Relaxed structures from a DFT study of an adlayer of iPr-amd on Al/Cu-terminated η2-CuAl(001) (axes b < c < a)

They can include metastable forms and reference structures, such as a clean host or a free molecule. Learned potentials proposed many of the starting structures, and made any amorphous part.

A slab (Al72C24Cu66H51N6), relaxed in rev-vdW-DF2 with the first 96 atoms held:
219
Lattice="12.7364 0 0 -3.9308 11.6078 0 0 0 32.5" pbc="T T F"
Al 2.988 1.012 6
Al 9.356 1.012 6
Cu 0.957 2.48 6.026
Cu 7.325 2.48 6.026
Al 1.677 4.881 6
Al 8.045 4.881 6
Cu -0.354 6.35 6.026
Cu 6.015 6.35 6.026
Al 0.367 8.75 6
Al 6.735 8.75 6
Cu -1.664 10.219 6.026
Cu 4.704 10.219 6.026
Al 0.236 0.08 6.053
Al 6.604 0.08 6.053
Al -1.074 3.949 6.053
Al 5.294 3.949 6.053
Al -2.385 7.819 6.053
Al 3.984 7.819 6.053
Cu 3.058 3.192 7.314
Cu 9.426 3.192 7.314
Cu 1.748 7.061 7.314
Cu 8.116 7.061 7.314
Cu 0.438 10.931 7.314
Cu 6.806 10.931 7.314
Cu 5.284 1.789 7.399
Cu 11.652 1.789 7.399
Cu 3.973 5.659 7.399
Cu 10.341 5.659 7.399
Cu 2.663 9.528 7.399
Cu 9.031 9.528 7.399
Al 0.909 2.464 8.638
Al 7.277 2.464 8.638
Al -0.401 6.334 8.638
Al 5.967 6.334 8.638
Al -1.711 10.203 8.638
Al 4.657 10.203 8.638
Al 3.487 1.181 8.86
Al 9.855 1.181 8.86
Al 2.177 5.05 8.86
Al 8.545 5.05 8.86
Al 0.866 8.919 8.86
Al 7.235 8.919 8.86
Al 4.754 3.767 9.083
Al 11.123 3.767 9.083
Al 3.444 7.636 9.083
Al 9.812 7.636 9.083
Al 2.134 11.505 9.083
Al 8.502 11.505 9.083
Cu 1.69 0.572 10.321
Cu 8.059 0.572 10.321
Cu 0.38 4.442 10.321
Cu 6.748 4.442 10.321
Cu -0.93 8.311 10.321
Cu 5.438 8.311 10.321
Cu 2.605 3.039 10.406
Cu 8.974 3.039 10.406
Cu 1.295 6.908 10.406
Cu 7.663 6.908 10.406
Cu -0.015 10.777 10.406
Cu 6.353 10.777 10.406
Al 3.986 1.35 11.72
Al 10.354 1.35 11.72
Al 0.37 2.282 11.668
Al 6.738 2.282 11.668
Cu 4.707 3.75 11.694
Cu 11.075 3.75 11.694
Al 2.676 5.219 11.72
Al 9.044 5.219 11.72
Al -0.941 6.151 11.668
Al 5.427 6.151 11.668
Cu 3.397 7.62 11.694
Cu 9.765 7.62 11.694
Al 1.366 9.088 11.72
Al 7.734 9.088 11.72
Al -2.251 10.02 11.668
Al 4.117 10.02 11.668
Cu 2.086 11.489 11.694
Cu 8.455 11.489 11.694
Cu 1.75 0.593 12.982
Cu 8.119 0.593 12.982
Cu 0.44 4.462 12.982
Cu 6.808 4.462 12.982
Cu -0.87 8.331 12.982
Cu 5.498 8.331 12.982
Cu 2.666 3.059 13.067
Cu 9.034 3.059 13.067
Cu 1.355 6.928 13.067
Cu 7.723 6.928 13.067
Cu 0.045 10.798 13.067
Cu 6.413 10.798 13.067
Al 4.659 3.734 14.305
Al 11.028 3.734 14.305
Al 3.349 7.604 14.305
Al 9.717 7.604 14.305
Al 2.039 11.473 14.305
Al 8.407 11.473 14.305
Al 0.85 2.429 14.54
Al 7.179 2.418 14.526
Al 4.57 10.175 14.546
Al 5.942 6.335 14.575
Al -0.405 6.373 14.624
Al -1.746 10.174 14.565
Al 3.466 1.194 14.732
Al 9.808 1.167 14.74
Al 2.147 5.006 14.722
Al 8.513 4.999 14.733
Al 0.843 8.92 14.718
Al 7.183 8.935 14.743
Cu 4.14 5.673 16.045
Cu 10.503 5.677 16.044
Cu 11.791 1.903 16.09
Cu -0.072 4.302 16.101
Cu 6.304 4.304 16.086
Cu 2.793 9.627 16.137
Cu 9.205 9.584 16.072
Cu 1.265 0.407 16.155
Cu 7.555 0.411 16.207
Cu 5.466 1.856 16.183
Cu -1.432 8.138 16.241
Cu 4.973 8.121 16.165
Al 2.636 7.332 17.062
Al 9.004 7.345 17.089
Al 7.72 11.252 17.053
Cu 9.721 1.177 17.213
Cu 3.368 1.268 17.199
Al 7.803 2.685 17.19
Cu 2.028 4.982 17.199
Cu 8.389 5.024 17.219
Cu 0.698 8.738 17.176
Cu 7.068 8.833 17.234
Al 1.375 2.636 17.251
Al 5.105 10.342 17.261
Al -1.161 10.398 17.402
Al 10.555 3.664 17.543
Al 6.219 6.351 17.522
Al 4.261 3.693 17.597
Al -0.216 6.314 17.596
Al 1.368 11.22 17.577
H -3.192 10.432 18.91
H 7.768 0.236 19.235
H 7.155 7.703 19.349
N -1.212 10.555 19.342
N 5.791 6.183 19.409
N 10.926 3.884 19.463
N 4.613 4.132 19.513
N -0.468 5.828 19.499
H 11.221 1.206 19.566
H 9.244 2.74 19.593
N 1.066 11.088 19.585
H 6.678 1.558 19.687
H 4.296 2.123 19.735
H 0.318 7.703 19.666
H 2.102 5.613 19.766
H -2.429 8.211 19.813
C -2.59 10.384 19.841
H 3.222 9.457 19.857
H 2.06 3.19 20.011
C 7.15 0.633 20.054
C -0.96 4.721 20.08
C 5.077 5.262 20.078
H 8.42 5.893 20.123
C -0.146 10.796 20.114
H 0.868 0.862 20.183
C 6.658 7.136 20.167
C 10.101 2.925 20.268
C 0.333 6.796 20.305
H 2.465 7.265 20.27
C 4.199 3.002 20.404
H 8.744 8.866 20.353
C -2.906 9.006 20.408
C 10.754 1.567 20.494
C 1.812 6.405 20.472
H 5.074 8.572 20.517
C 2.191 11.23 20.535
C -3.16 11.505 20.701
H 9.995 0.827 20.793
C 2.858 9.886 20.805
H 8.507 11.299 20.842
H 7.822 0.891 20.886
C 2.738 3.008 20.86
C 7.775 6.374 20.879
C 5.999 8.24 21.001
H 6.675 9.11 21.028
H 11.513 1.596 21.286
H 2.489 2.024 21.284
H 6.182 2.994 21.34
H 2.157 9.168 21.254
H 5.743 0.004 21.491
C -0.484 4.354 21.474
C 4.726 5.586 21.519
H 7.39 5.586 21.538
H 2.025 6.065 21.496
H 8.392 7.048 21.491
H -2.608 8.889 21.461
H 3.711 10.011 21.491
C 5.142 2.746 21.594
H -0.486 3.269 21.597
C 9.491 3.463 21.574
H 2.534 3.758 21.635
H 9.378 4.551 21.554
H 0.541 4.698 21.62
H 4.348 6.61 21.553
H -1.377 7.152 21.631
C -0.312 10.762 21.625
H 8.489 3.026 21.705
C -0.283 7.219 21.651
H -2.711 11.589 21.7
H 5.105 1.684 21.861
H 3.941 4.94 21.902
H -0.014 8.261 21.855
H -1.217 10.225 21.905
H 3.547 0.174 22.035
H 5.787 7.959 22.042
H 0.53 10.27 22.123
H 5.585 5.526 22.199
H -1.105 4.789 22.266
H 10.081 3.188 22.459
H 4.865 3.302 22.497
H 0.088 6.624 22.494

A slab (Al72C24Cu66H51N6), relaxed in rev-vdW-DF2 with the first 96 atoms held:
219
Lattice="12.7364 0 0 -3.9308 11.6078 0 0 0 32.5" pbc="T T F"
Al 2.988 1.012 6
Al 9.356 1.012 6
Cu 0.957 2.48 6.026
Cu 7.325 2.48 6.026
Al 1.677 4.881 6
Al 8.045 4.881 6
Cu -0.354 6.35 6.026
Cu 6.015 6.35 6.026
Al 0.367 8.75 6
Al 6.735 8.75 6
Cu -1.664 10.219 6.026
Cu 4.704 10.219 6.026
Al 0.236 0.08 6.053
Al 6.604 0.08 6.053
Al -1.074 3.949 6.053
Al 5.294 3.949 6.053
Al -2.385 7.819 6.053
Al 3.984 7.819 6.053
Cu 3.058 3.192 7.314
Cu 9.426 3.192 7.314
Cu 1.748 7.061 7.314
Cu 8.116 7.061 7.314
Cu 0.438 10.931 7.314
Cu 6.806 10.931 7.314
Cu 5.284 1.789 7.399
Cu 11.652 1.789 7.399
Cu 3.973 5.659 7.399
Cu 10.341 5.659 7.399
Cu 2.663 9.528 7.399
Cu 9.031 9.528 7.399
Al 0.909 2.464 8.638
Al 7.277 2.464 8.638
Al -0.401 6.334 8.638
Al 5.967 6.334 8.638
Al -1.711 10.203 8.638
Al 4.657 10.203 8.638
Al 3.487 1.181 8.86
Al 9.855 1.181 8.86
Al 2.177 5.05 8.86
Al 8.545 5.05 8.86
Al 0.866 8.919 8.86
Al 7.235 8.919 8.86
Al 4.754 3.767 9.083
Al 11.123 3.767 9.083
Al 3.444 7.636 9.083
Al 9.812 7.636 9.083
Al 2.134 11.505 9.083
Al 8.502 11.505 9.083
Cu 1.69 0.572 10.321
Cu 8.059 0.572 10.321
Cu 0.38 4.442 10.321
Cu 6.748 4.442 10.321
Cu -0.93 8.311 10.321
Cu 5.438 8.311 10.321
Cu 2.605 3.039 10.406
Cu 8.974 3.039 10.406
Cu 1.295 6.908 10.406
Cu 7.663 6.908 10.406
Cu -0.015 10.777 10.406
Cu 6.353 10.777 10.406
Al 3.986 1.35 11.72
Al 10.354 1.35 11.72
Al 0.37 2.282 11.668
Al 6.738 2.282 11.668
Cu 4.707 3.75 11.694
Cu 11.075 3.75 11.694
Al 2.676 5.219 11.72
Al 9.044 5.219 11.72
Al -0.941 6.151 11.668
Al 5.427 6.151 11.668
Cu 3.397 7.62 11.694
Cu 9.765 7.62 11.694
Al 1.366 9.088 11.72
Al 7.734 9.088 11.72
Al -2.251 10.02 11.668
Al 4.117 10.02 11.668
Cu 2.086 11.489 11.694
Cu 8.455 11.489 11.694
Cu 1.75 0.593 12.982
Cu 8.119 0.593 12.982
Cu 0.44 4.462 12.982
Cu 6.808 4.462 12.982
Cu -0.87 8.331 12.982
Cu 5.498 8.331 12.982
Cu 2.666 3.059 13.067
Cu 9.034 3.059 13.067
Cu 1.355 6.928 13.067
Cu 7.723 6.928 13.067
Cu 0.045 10.798 13.067
Cu 6.413 10.798 13.067
Al 4.659 3.734 14.305
Al 11.028 3.734 14.305
Al 3.349 7.604 14.305
Al 9.717 7.604 14.305
Al 2.039 11.473 14.305
Al 8.407 11.473 14.305
Al 0.856 2.429 14.539
Al 7.177 2.417 14.53
Al 4.56 10.176 14.547
Al 5.937 6.336 14.568
Al -0.419 6.368 14.608
Al -1.732 10.174 14.575
Al 3.468 1.195 14.736
Al 9.816 1.171 14.713
Al 2.151 5.008 14.723
Al 8.515 4.997 14.748
Al 0.843 8.914 14.723
Al 7.186 8.938 14.738
Cu 1.264 0.413 16.139
Cu 11.79 1.902 16.076
Cu -0.057 4.301 16.079
Cu 6.321 4.318 16.081
Cu 4.146 5.682 16.051
Cu 10.515 5.66 16.063
Cu 9.216 9.578 16.074
Cu 7.537 0.413 16.219
Cu 5.457 1.862 16.195
Cu -1.434 8.133 16.244
Cu 4.967 8.118 16.162
Cu 2.78 9.636 16.154
Al 2.589 7.328 17.039
Al 7.707 11.238 16.997
Al 9.013 7.338 17.097
Cu 9.706 1.188 17.159
Cu 3.345 1.303 17.206
Al 7.781 2.688 17.199
Cu 2.053 4.955 17.204
Cu 0.669 8.788 17.189
Cu 7.072 8.834 17.217
Al 5.097 10.332 17.246
Al 1.328 2.63 17.272
Cu 8.431 4.999 17.254
Al -0.177 6.311 17.55
Al 6.268 6.364 17.507
Al -1.235 10.406 17.454
Al 10.612 3.643 17.59
Al 4.3 3.72 17.618
Al 1.305 11.23 17.602
H -3.338 10.818 18.969
H 7.65 0.078 19.234
H 9.496 1.345 19.257
H 7.135 7.837 19.319
H 11.242 1.03 19.449
N -0.416 5.842 19.446
N 5.846 6.252 19.396
N -1.349 10.719 19.385
N 11.176 3.761 19.5
N 4.694 4.193 19.521
H 0.231 7.78 19.547
N 0.956 11.137 19.624
H 6.708 1.5 19.714
H 4.414 2.182 19.79
H -2.864 8.56 19.861
H 3.009 9.396 19.948
C -2.736 10.725 19.899
C 10.348 1.405 19.957
H 2.394 7.31 19.962
C 7.103 0.537 20.071
H 2.188 3.191 20.055
C -0.788 4.714 20.068
C 5.13 5.342 20.072
C 6.633 7.28 20.142
H 0.881 1.248 20.161
H 8.537 3.564 20.233
H 2.023 5.609 20.188
H 8.5 6.192 20.232
C 0.256 6.91 20.238
C -0.268 10.923 20.155
C 4.321 3.075 20.44
H 4.927 8.596 20.357
C 10.564 2.811 20.482
C 1.747 6.618 20.52
C -3.181 9.399 20.501
H 8.459 9.392 20.548
C 2.079 11.229 20.581
C 0.765 0.32 20.74
H 10.112 0.728 20.796
H 7.819 0.732 20.881
C 2.868 3.082 20.914
C 7.768 6.625 20.935
C 5.862 8.377 20.885
H 6.456 9.306 20.87
C 2.657 9.853 20.886
H 12.437 0.201 20.987
C 9.27 3.409 21.042
H 11.254 2.678 21.322
H 6.334 3.07 21.302
H -1.615 7.239 21.299
H 1.908 9.182 21.327
H 2.641 2.13 21.409
H 5.653 0.057 21.523
H 0.145 3.431 21.524
C -0.26 4.45 21.474
H 9.461 4.383 21.515
C 4.738 5.703 21.494
H 4.282 6.696 21.467
C -0.538 7.357 21.475
H -2.799 9.225 21.518
C 5.3 2.861 21.609
H 2.647 3.882 21.632
H 7.421 5.81 21.585
H 1.988 6.721 21.59
H 8.281 7.362 21.568
H 3.505 9.932 21.584
H 1.302 0.428 21.689
H 0.553 5.121 21.73
H -0.345 8.418 21.665
C -0.423 10.916 21.669
H 8.829 2.738 21.798
H 5.251 1.816 21.938
H 4 5.024 21.907
H 5.642 8.147 21.937
H -1.378 10.486 21.967
H 3.568 0.327 22.083
H -1.038 4.545 22.246
H 5.592 5.749 22.181
H 0.366 10.328 22.152
H -0.276 6.813 22.392
H 5.072 3.474 22.489

A slab (Al72C24Cu66H51N6), relaxed in rev-vdW-DF2 with the first 96 atoms held:
219
Lattice="12.7364 0 0 -3.9308 11.6078 0 0 0 32.5" pbc="T T F"
Al 2.988 1.012 6
Al 9.356 1.012 6
Cu 0.957 2.48 6.026
Cu 7.325 2.48 6.026
Al 1.677 4.881 6
Al 8.045 4.881 6
Cu -0.354 6.35 6.026
Cu 6.015 6.35 6.026
Al 0.367 8.75 6
Al 6.735 8.75 6
Cu -1.664 10.219 6.026
Cu 4.704 10.219 6.026
Al 0.236 0.08 6.053
Al 6.604 0.08 6.053
Al -1.074 3.949 6.053
Al 5.294 3.949 6.053
Al -2.385 7.819 6.053
Al 3.984 7.819 6.053
Cu 3.058 3.192 7.314
Cu 9.426 3.192 7.314
Cu 1.748 7.061 7.314
Cu 8.116 7.061 7.314
Cu 0.438 10.931 7.314
Cu 6.806 10.931 7.314
Cu 5.284 1.789 7.399
Cu 11.652 1.789 7.399
Cu 3.973 5.659 7.399
Cu 10.341 5.659 7.399
Cu 2.663 9.528 7.399
Cu 9.031 9.528 7.399
Al 0.909 2.464 8.638
Al 7.277 2.464 8.638
Al -0.401 6.334 8.638
Al 5.967 6.334 8.638
Al -1.711 10.203 8.638
Al 4.657 10.203 8.638
Al 3.487 1.181 8.86
Al 9.855 1.181 8.86
Al 2.177 5.05 8.86
Al 8.545 5.05 8.86
Al 0.866 8.919 8.86
Al 7.235 8.919 8.86
Al 4.754 3.767 9.083
Al 11.123 3.767 9.083
Al 3.444 7.636 9.083
Al 9.812 7.636 9.083
Al 2.134 11.505 9.083
Al 8.502 11.505 9.083
Cu 1.69 0.572 10.321
Cu 8.059 0.572 10.321
Cu 0.38 4.442 10.321
Cu 6.748 4.442 10.321
Cu -0.93 8.311 10.321
Cu 5.438 8.311 10.321
Cu 2.605 3.039 10.406
Cu 8.974 3.039 10.406
Cu 1.295 6.908 10.406
Cu 7.663 6.908 10.406
Cu -0.015 10.777 10.406
Cu 6.353 10.777 10.406
Al 3.986 1.35 11.72
Al 10.354 1.35 11.72
Al 0.37 2.282 11.668
Al 6.738 2.282 11.668
Cu 4.707 3.75 11.694
Cu 11.075 3.75 11.694
Al 2.676 5.219 11.72
Al 9.044 5.219 11.72
Al -0.941 6.151 11.668
Al 5.427 6.151 11.668
Cu 3.397 7.62 11.694
Cu 9.765 7.62 11.694
Al 1.366 9.088 11.72
Al 7.734 9.088 11.72
Al -2.251 10.02 11.668
Al 4.117 10.02 11.668
Cu 2.086 11.489 11.694
Cu 8.455 11.489 11.694
Cu 1.75 0.593 12.982
Cu 8.119 0.593 12.982
Cu 0.44 4.462 12.982
Cu 6.808 4.462 12.982
Cu -0.87 8.331 12.982
Cu 5.498 8.331 12.982
Cu 2.666 3.059 13.067
Cu 9.034 3.059 13.067
Cu 1.355 6.928 13.067
Cu 7.723 6.928 13.067
Cu 0.045 10.798 13.067
Cu 6.413 10.798 13.067
Al 4.659 3.734 14.305
Al 11.028 3.734 14.305
Al 3.349 7.604 14.305
Al 9.717 7.604 14.305
Al 2.039 11.473 14.305
Al 8.407 11.473 14.305
Al 0.845 2.43 14.53
Al 7.176 2.417 14.525
Al 4.566 10.174 14.546
Al 5.945 6.337 14.575
Al -0.406 6.372 14.618
Al -1.748 10.171 14.557
Al 3.472 1.196 14.726
Al 2.148 5.005 14.726
Al 8.515 4.998 14.733
Al 0.845 8.92 14.722
Al 7.185 8.936 14.734
Al 9.8 1.168 14.757
Cu 4.141 5.681 16.038
Cu 10.505 5.675 16.041
Cu 1.267 0.416 16.129
Cu 11.793 1.905 16.093
Cu -0.063 4.305 16.09
Cu 6.31 4.308 16.086
Cu 9.204 9.583 16.062
Cu 7.561 0.413 16.208
Cu 5.47 1.854 16.19
Cu -1.426 8.133 16.236
Cu 4.978 8.122 16.165
Cu 2.791 9.638 16.152
Al 7.713 11.26 17.047
Al 2.655 7.344 17.081
Al 9.016 7.343 17.102
Cu 9.725 1.182 17.248
Cu 3.365 1.272 17.189
Al 1.39 2.654 17.228
Al 7.797 2.676 17.19
Cu 2.027 5.006 17.209
Cu 8.405 5.013 17.222
Cu 0.702 8.739 17.185
Cu 7.077 8.833 17.22
Al 5.114 10.346 17.253
Al -1.17 10.389 17.371
Al 10.588 3.659 17.541
Al 6.244 6.351 17.523
Al 4.264 3.708 17.585
Al -0.219 6.303 17.592
Al 1.341 11.22 17.611
H -3.249 10.416 18.722
H 7.054 7.809 19.333
N -1.316 10.586 19.297
H 3.729 11.445 19.266
H 9.752 2.206 19.425
N 5.779 6.218 19.408
N 10.941 3.872 19.468
N 4.598 4.172 19.494
N -0.532 5.867 19.495
H 0.438 7.672 19.544
N 0.951 11.105 19.625
H 6.861 1.341 19.746
H 4.232 2.171 19.699
C -2.732 10.5 19.701
H 0.854 1.031 19.752
H 2.155 5.948 19.834
H -2.76 8.337 19.905
H 2.032 3.437 20.017
H 8.237 4.004 19.978
C 7.161 0.345 20.106
C -1.083 4.811 20.116
C 5.045 5.307 20.066
H 2.759 9.19 20.086
C -0.296 10.882 20.109
C 10.095 2.897 20.225
C 6.51 7.288 20.153
H 4.802 8.62 20.169
H 12.224 0.013 20.256
C 0.579 0.131 20.324
C 0.241 6.867 20.283
C 4.153 3.047 20.374
H 8.438 6.343 20.438
H 8.481 9.183 20.363
C 9.577 9.227 20.414
C 2.046 11.154 20.619
C 1.614 6.358 20.704
C 2.686 3.079 20.827
C 8.836 3.55 20.785
C 5.686 8.414 20.785
H 6.294 9.335 20.791
H 7.907 0.468 20.907
C 2.478 9.742 20.998
H 11.821 1.851 21.075
H 2.367 2.062 21.087
C 7.608 6.716 21.057
H 2.204 7.183 21.119
H 10.283 0.986 21.211
H 6.146 2.888 21.241
C 10.755 1.98 21.268
H 8.226 2.788 21.292
H -0.599 8.615 21.256
H 0.832 0.283 21.385
C -0.536 7.541 21.437
H 5.629 0.05 21.531
C 5.1 2.763 21.548
H 9.068 4.334 21.52
H 1.551 5.573 21.467
C 4.644 5.637 21.491
H 4.275 6.664 21.513
H -1.564 7.168 21.514
H -2.872 9.185 21.476
H 1.66 9.194 21.483
C -0.855 4.61 21.604
C -0.559 11.002 21.602
H -0.233 3.717 21.747
H 2.521 3.705 21.716
H 7.263 5.88 21.677
H 7.996 7.492 21.732
H 3.337 9.761 21.686
H 3.836 5 21.841
H 5.375 8.224 21.822
H 3.399 0.448 21.916
H 4.968 1.729 21.883
H -1.541 10.606 21.861
H 10.939 4.444 22.137
H -0.35 5.439 22.084
H 5.475 5.569 22.203
H 0.182 10.464 22.205
H 10.63 2.344 22.298
H 4.918 3.398 22.423
H -0.043 7.395 22.412

A slab (Al72C32Cu66H68N8), relaxed in rev-vdW-DF2 with the first 96 atoms held:
246
Lattice="12.7364 0 0 -3.9308 11.6078 0 0 0 32.5" pbc="T T F"
Al 2.988 1.012 6
Al 9.356 1.012 6
Cu 0.957 2.48 6.026
Cu 7.325 2.48 6.026
Al 1.677 4.881 6
Al 8.045 4.881 6
Cu -0.354 6.35 6.026
Cu 6.015 6.35 6.026
Al 0.367 8.75 6
Al 6.735 8.75 6
Cu -1.664 10.219 6.026
Cu 4.704 10.219 6.026
Al 0.236 0.08 6.053
Al 6.604 0.08 6.053
Al -1.074 3.949 6.053
Al 5.294 3.949 6.053
Al -2.385 7.819 6.053
Al 3.984 7.819 6.053
Cu 3.058 3.192 7.314
Cu 9.426 3.192 7.314
Cu 1.748 7.061 7.314
Cu 8.116 7.061 7.314
Cu 0.438 10.931 7.314
Cu 6.806 10.931 7.314
Cu 5.284 1.789 7.399
Cu 11.652 1.789 7.399
Cu 3.973 5.659 7.399
Cu 10.341 5.659 7.399
Cu 2.663 9.528 7.399
Cu 9.031 9.528 7.399
Al 0.909 2.464 8.638
Al 7.277 2.464 8.638
Al -0.401 6.334 8.638
Al 5.967 6.334 8.638
Al -1.711 10.203 8.638
Al 4.657 10.203 8.638
Al 3.487 1.181 8.86
Al 9.855 1.181 8.86
Al 2.177 5.05 8.86
Al 8.545 5.05 8.86
Al 0.866 8.919 8.86
Al 7.235 8.919 8.86
Al 4.754 3.767 9.083
Al 11.123 3.767 9.083
Al 3.444 7.636 9.083
Al 9.812 7.636 9.083
Al 2.134 11.505 9.083
Al 8.502 11.505 9.083
Cu 1.69 0.572 10.321
Cu 8.059 0.572 10.321
Cu 0.38 4.442 10.321
Cu 6.748 4.442 10.321
Cu -0.93 8.311 10.321
Cu 5.438 8.311 10.321
Cu 2.605 3.039 10.406
Cu 8.974 3.039 10.406
Cu 1.295 6.908 10.406
Cu 7.663 6.908 10.406
Cu -0.015 10.777 10.406
Cu 6.353 10.777 10.406
Al 3.986 1.35 11.72
Al 10.354 1.35 11.72
Al 0.37 2.282 11.668
Al 6.738 2.282 11.668
Cu 4.707 3.75 11.694
Cu 11.075 3.75 11.694
Al 2.676 5.219 11.72
Al 9.044 5.219 11.72
Al -0.941 6.151 11.668
Al 5.427 6.151 11.668
Cu 3.397 7.62 11.694
Cu 9.765 7.62 11.694
Al 1.366 9.088 11.72
Al 7.734 9.088 11.72
Al -2.251 10.02 11.668
Al 4.117 10.02 11.668
Cu 2.086 11.489 11.694
Cu 8.455 11.489 11.694
Cu 1.75 0.593 12.982
Cu 8.119 0.593 12.982
Cu 0.44 4.462 12.982
Cu 6.808 4.462 12.982
Cu -0.87 8.331 12.982
Cu 5.498 8.331 12.982
Cu 2.666 3.059 13.067
Cu 9.034 3.059 13.067
Cu 1.355 6.928 13.067
Cu 7.723 6.928 13.067
Cu 0.045 10.798 13.067
Cu 6.413 10.798 13.067
Al 4.659 3.734 14.305
Al 11.028 3.734 14.305
Al 3.349 7.604 14.305
Al 9.717 7.604 14.305
Al 2.039 11.473 14.305
Al 8.407 11.473 14.305
Al -0.547 6.282 14.453
Al 5.839 6.281 14.468
Al 4.589 10.183 14.534
Al 0.892 2.424 14.632
Al 7.265 2.463 14.58
Al 3.447 1.168 14.717
Al 2.154 5.06 14.709
Al 8.49 5.068 14.735
Al 0.847 8.895 14.717
Al 7.2 8.89 14.708
Al -1.705 10.236 14.66
Al 9.782 1.153 14.889
Cu 5.448 1.812 16.047
Cu 11.763 1.91 16.148
Cu 6.324 4.246 16.144
Cu -0.055 4.29 16.101
Cu 10.496 5.713 16.054
Cu 4.122 5.769 16.11
Cu -1.357 8.137 16.115
Cu 4.96 8.133 16.143
Cu 9.21 9.532 16.086
Cu 2.845 9.566 16.11
Cu 7.626 0.48 16.151
Cu 1.138 0.368 16.297
Al 0.508 6.589 16.879
Al 3.942 3.415 16.982
Al 6.604 6.481 17.025
Al 1.24 11.212 17.011
Al 7.651 11.244 16.995
Cu 7.066 8.884 17.139
Cu 3.217 1.022 17.185
Cu 2.09 4.856 17.178
Cu 8.534 4.934 17.239
Cu 0.741 8.911 17.206
Al 5.018 10.353 17.276
Al 9.2 7.469 17.528
Cu 9.698 1.196 17.6
Al 1.061 2.576 17.643
Al 7.627 2.644 17.555
Al 10.694 3.625 17.682
Al 3.038 7.631 17.83
Al -1.557 10.018 17.773
H -1.156 6.118 18.18
H 6.349 0.187 18.806
H 3.19 5.444 18.868
H 3.074 1.026 19.221
C -0.902 6.312 19.234
H 0.615 8.754 19.241
H 6.801 8.856 19.305
N 7.389 2.481 19.421
H 5.476 5.404 19.441
H 0.171 6.149 19.398
H 7.771 6.298 19.389
H -1.15 7.353 19.44
H 7.362 11.016 19.386
H 5.331 2.385 19.47
N -1.265 3.982 19.55
N 9.119 7.819 19.523
N 0.638 2.583 19.592
H 3.386 2.72 19.696
H 5.78 7.466 19.656
N -1.87 9.383 19.743
N 9.415 1.404 19.801
H 9.97 5.41 19.774
N 3.347 7.282 19.751
C 6.151 0.438 19.864
C 3.378 5.814 19.901
C 2.978 1.766 20.039
C 6.161 1.95 20.047
C 6.657 8.021 20.006
C -1.702 5.323 20.056
C 7.902 7.147 20.089
C 8.508 2.248 20.198
C -0.296 3.334 20.209
H 1.905 4.301 20.161
C 4.742 5.229 20.243
C -2.943 8.723 20.242
H 5.865 10.573 20.228
H -2.992 11.495 20.152
H 1.275 11.589 20.177
C 0.513 8.96 20.322
C 6.817 11.112 20.337
H 11.397 1.523 20.4
H 4.648 4.143 20.358
H -0.511 10.838 20.368
H 3.048 11.57 20.403
C 1.567 1.914 20.538
H 1.424 9.481 20.634
C -0.73 9.794 20.641
C 10.503 0.962 20.687
C 2.265 5.163 20.722
H 0.476 7.989 20.835
H 3.579 1.395 20.877
H 1.416 5.843 20.853
C 3.512 8.024 20.91
N 3.871 9.272 20.875
C 1.051 0.573 21.003
H 6.382 8.446 20.977
H 7.422 10.628 21.105
H 5.145 5.631 21.184
H 7.971 3.995 21.254
H 1.683 2.564 21.415
C 8.667 3.171 21.392
H 9.685 3.571 21.362
H 0.094 0.636 21.526
C 5.966 2.256 21.546
C -1.546 5.823 21.508
H 7.117 5.755 21.487
C 7.941 6.481 21.476
H -1.908 6.857 21.485
H 8.193 8.956 21.635
C 9.279 9.028 21.639
H 1.784 0.157 21.701
C -0.276 3.385 21.736
H 2.595 4.825 21.716
H 8.861 5.934 21.673
H 4.362 11.045 21.713
H 6.028 3.323 21.785
H -0.498 5.864 21.826
H 4.979 1.903 21.872
H -3.2 10.04 21.935
H -1.238 3.707 22.115
H 0.498 4.052 22.138
C 4.048 10.065 22.104
C 10.313 1.05 22.22
H 6.7 1.713 22.156
H -0.1 2.394 22.158
C 3.207 7.329 22.238
C -0.798 9.72 22.184
H 10.611 5.299 22.279
H 2.138 7.087 22.302
H 7.754 7.168 22.309
H 2.019 10.839 22.278
H 8.493 2.733 22.38
H 3.767 6.398 22.375
H 9.648 8.335 22.405
H 9.322 0.696 22.525
H -0.969 8.69 22.527
H 6.16 9.641 22.505
H 0.201 10.002 22.539
H 10.456 2.043 22.645
H 11.048 0.386 22.699
H -1.509 10.376 22.692
C 2.785 10.393 22.923
C 5.204 9.639 23.039
H 3.438 7.971 23.081
H 2.342 9.529 23.435
H 5.079 8.646 23.489
H 3.039 11.139 23.695
H 5.29 10.364 23.864
